First-principles data

## Ti3ZnAl (C2/c), Hg substituting for Al, 1 in 6
HISS results
density of states within about 0.4 eV of the Fermi level: 0.628 states/eV per atom

## B2 CoFe, Nb dopant on a Co site, substitution level 1/16
r2SCAN results
density of states within about 0.4 eV of the Fermi level: 0.416 states/eV per atom
spin polarisation near the Fermi level: -31.03 %
net spin moment of the cell: 73.69 μB
largest spin moment on one atom: 3.121 μB

## PdAu3Al (No. 12)
PBEsol results
density of states within about 0.4 eV of the Fermi level: 0.310 states/eV per atom

## HfTiCrIr (No. 139)
WC results
density of states within about 0.4 eV of the Fermi level: 0.803 states/eV per atom
spin polarisation near the Fermi level: -29.81 %
largest spin moment on one atom: 1.019 μB

## NbW3S7Se (No. 156), neutral S self-interstitial, 36-site supercell
GFN1-xTB (tight binding) results
remark: doubtful: the cells may differ in a second way, such as a distortion that only some of them made, so their differences needn't come from the stated change
density of states within about 0.4 eV of the Fermi level: 0.388 states/eV per atom

## Fe3Al (triiron aluminide) (No. 225), Pd dopant on an Al site, substitution level 1/8
r2SCAN results
density of states within about 0.4 eV of the Fermi level: 0.753 states/eV per atom
spin polarisation near the Fermi level: -57.32 %
net spin moment of the cell: 61.93 μB
largest spin moment on one atom: 2.767 μB

## Ga2Al6P6BiSb (No. 8)
r2SCAN results
density of states within about 0.4 eV of the Fermi level: 0.074 states/eV per atom
energy of mixing from GaAl3P3Sb and GaAl3P3Bi in the P3m1 structure: 0.470 meV/atom

## C15 NbCo2, Pb dopant on a Nb site, substitution level 1/8
PBEsol results
density of states within about 0.4 eV of the Fermi level: 1.458 states/eV per atom

## anti-CdI2-type tantalum hemicarbide
r²SCAN+SOC results
density of states within about 0.4 eV of the Fermi level: 0.220 states/eV per atom

## Nb3Mo4 (No. 160), neutral Mo vacancy defect (next to 7 Mo and 7 Nb), 28-site supercell
r²SCAN+SOC results
density of states within about 0.4 eV of the Fermi level: 0.755 states/eV per atom

## TiV27Co4 (No. 139)
optB88-vdW results
density of states within about 0.4 eV of the Fermi level: 1.363 states/eV per atom

## Ni3Cu2Ga (Cmmm)
r2SCAN results
density of states within about 0.4 eV of the Fermi level: 0.656 states/eV per atom